* rhodium aluminide (Pm3̄m, #221), Ga in solid solution, element-rich limits at μi = μi(pure element) or where a vacancy formation energy reaches zero, other compounds neglected: r2SCAN (remark: this method missed its lab check) equilibrium activation energy for diffusion by the Al vacancy mechanism, relative to its most stable site (Rh-rich limit) 2.10 eV, equilibrium Ea for Al-vacancy-assisted diffusion from the ground-state site, Al-rich 3.88 eV
* niobium trialuminide (I4/mmm, #139), K in solid solution, element-rich limits at μi = μi(pure element) or where a vacancy formation energy reaches zero, other compounds neglected: optB86b-vdW on r2SCAN geometries (remark: the same calculation in r2SCAN missed its lab check; this route is in doubt) equilibrium activation energy for diffusion by the Al vacancy mechanism, relative to its most stable site (Nb-rich limit) 3.06 eV, equilibrium Ea for Al-vacancy-assisted diffusion from the ground-state site, Al-rich 5.32 eV
* titanium trialuminide (I4/mmm, #139), Rh in solid solution, element-rich limits at μi = μi(pure element) or where a vacancy formation energy reaches zero, other compounds neglected: RPBE on r2SCAN geometries (remark: the same calculation in r2SCAN missed its lab check; this route is in doubt) equilibrium activation energy for diffusion by the Al vacancy mechanism, relative to its most stable site (Ti-rich limit) 2.61 eV, equilibrium Ea for Al-vacancy-assisted diffusion from the ground-state site, Al-rich 4.56 eV